cubic PtSiSn (space group F4̄3m) by r²SCAN => shear modulus of elasticity 19 GPa, Young's modulus 55 GPa
rhombohedral NiO₃Pt (space group R3c) by r2SCAN+U => D_calc 9.61 g/cm3, formation energy ΔEcp relative to the most competing phases 21 meV per atom
tetragonal Al₂SiTi (space group I4/mmm), (112)-oriented surface, slab: large by BEEF-vdW, on RPBE's structures => energy of adsorption Ead of hydrogen at the BEEF-vdW level -0.09 eV, energy of adsorption Ead of nitrogen at the BEEF-vdW level -0.96 eV, E_ads(H) − E_ads(N) (BEEF-vdW) 0.87 eV
Ag2S (space group Cmcm) by HSEsol => calculated Eg (direct) 2.00 eV, calculated band gap including spin-orbit coupling 1.98 eV, D_calc 6.73 g/cm3; vs observed: Ag2S (P21/c): band gap 1.14 eV, density 7.32 g/cm³ (293 K)
orthorhombic BHf₃O (space group Pnma) by r²SCAN => formation energy -1.5 eV per atom
monoclinic BeCN₂ (space group P2₁/c) by r²SCAN => bulk modulus B 192 GPa
orthorhombic CsF₄La (space group Pnma) by r²SCAN => shear modulus of elasticity 24 GPa, Young's modulus 63 GPa
triclinic AuBi₄O₂₈RhSn₆Y₄ (space group P1) by r2SCANh => max. atomic moment 0.46 Bohr magnetons, magnetization 0.00 T
Sc4RuBr6 (space group Pbam), (110) surface by r2SCAN+rVV10 => surface energy σ 0.2 J m-2
CsZr3Bi5 (space group P6/mmm) by r2SCAN+rVV10 => D_calc 8.00 g/cm3, crystal binding energy relative to isolated atoms 3.92 eV per atom, electronic DOS g(EF) 0.475 per eV per atom
LiCaYMg3N4 (space group Pc) by HSE06 => calculated Eg (direct) 3.36 eV
trigonal CdH₆N₂O₆P₂ (space group P3̄), (123̄4)-oriented surface by r2SCAN+D4 => surface energy σ 0.5 J m-2
CeTh6HfO16 (space group F-43m) by r²SCAN (remark: without LO-TO splitting) => highest phonon wavenumber at q = 0 (without LO–TO splitting) 610 cm⁻¹
orthorhombic Mg₃Mo₂O₉ (space group Pnma), (001)-oriented surface by r²SCAN => E_vac − E_VBM 8.6 eV
Mg6TiSe8 (space group Fm-3m) by r2SCAN+rVV10 => bulk modulus B 60 GPa
CsKAl6O4N4 (space group P-421m) by r2SCAN+rVV10 => bulk modulus B 54 GPa
orthorhombic FeNiP (space group Pnma) by r²SCAN => bulk modulus B 160 GPa
orthorhombic GaScTe₃ (space group Cmc2₁), Hᵢ defect by r2SCAN+rVV10, against HSE06's band edges => EC − ED 0.41 eV, acceptor energy level EA measured from the top of the valence band 0.50 eV, deepest defect transition level, from the nearer of the VBM and CBM 0.41 eV, formation energy of interstitial H⁺ with the Fermi level at the valence band maximum 1.08 eV
orthorhombic InMgSbTe (space group Pmn2₁) by r²SCAN => bulk modulus B 39 GPa
orthorhombic LiNbRb₂Te₄ (space group Fddd) by r2SCAN+rVV10 => Wulff-averaged surface energy 0.22 J m-2, proportion of the equilibrium particle surface occupied by the dominant facet type 42 %, degree of flatness of the equilibrium particle shape 1.1, elongation of the crystal's equilibrium form 1.77, sphericity of the Wulff shape 0.87, formation energy of a 5 nm nanoparticle -0.868 eV per atom
orthorhombic Ca₂Cu₂Si₃SrZn (space group Cmcm), (334)-oriented surface by LDA => WF 3.9 eV
monoclinic Ca₆H₄O₁₅Ti₅ (space group Pm), no spin by r2SCAN+U => D_calc 3.55 g/cm3
monoclinic Ba₃FeO₁₂W₂ (space group C2/c) by r2SCAN+U => net magnetic moment μ 0.0 μB/atom
RhB (space group P63/mmc) by r²SCAN => net magnetic moment μ 0.0 μB/atom